SnO2(110) (rutile), hydroxylated, with 4.7 terminal OH/nm² and 4.7 bridging OH/nm², C atom (in CH4InO; bonded to 3 H and In) of the adsorbed product of the step O-InMe2* + H2O → O-InMe(OH)* + CH4 (earlier: InMe3 binds at O-H and loses Me as CH4), θ = 0.78 nm⁻² | PBEsol ΔSCF on r²SCAN+rVV10 geometries (remark: not checked against measurements; the product may have lower forms) | C 1s XPS chemical shift vs. gas-phase In(CH3)3 (C bonded to 3 H and In): 0.37 eV
amorphous La2Si2O7, one Kr atom, at one cell's bottleneck, centred 1.98 Å from the nearest atom of the undisturbed glass, closest contact Kr to O 2.78 Å, at the transition state | r²SCAN+rVV10 (remark: a learned potential made the glass; bonds of the glass change; the gas only turns or shifts at the saddle; a lower path may be missing) | harmonic vibrational frequency of the guest's highest mode with the glass atoms frozen: 160 1/cm | 2nd highest harmonic frequency from the guest-only partial Hessian: 130 1/cm
amorphous HfO2 with 6.7 OH per nm², Ti atom (bonded to 4 I, and to 2 O of the surface) of intact adsorbed TiI4, coverage 0.84 per nm² | r²SCAN on r²SCAN+rVV10 geometries (remark: one small patch, and a learned potential made the glass; less sure, as electrons probably drifted into a level that the hole pulls down) | atoms-in-molecules (AIM) charge on Ti with the core vacancy present and its charge counted: 1.60 e | ΔN_Bader of the adsorbate (core-hole state minus ground state, overestimates charge transfer): 0.30
SrZrO3 (perovskite, 8 f.u.) with 1 Mg-for-Zr and 2 Ta-for-Zr substitutions, lowest-energy configuration found, zero stress, space group P-1, pseudocubic axes with a ≤ b ≤ c | PBEsol on r²SCAN+rVV10 geometries (remark: not checked against measurements) | average Born effective charge of Ta along the a axis: 7.09 e | average Z*bb(Ta): 6.48 e | ⟨Z*cc⟩ of Ta: 6.49 e | average Born effective charge of Zr along the a axis: 5.84 e | average Z*bb(Zr): 6.01 e | ⟨Z*cc⟩ of Zr: 6.01 e